First-principles data

Crystal & Symmetry & System & Method & Work function [eV] \\
\hline
AlB2-type ThAl$_{2}$ & - & (11$\bar{2}$0) slab, 8.8 Å thick layer & r2SCAN & 4.13 \\
Pt2GeSi & Pmn21 & (100) surface, 5.5 Å film & optB88-vdW & 4.99 \\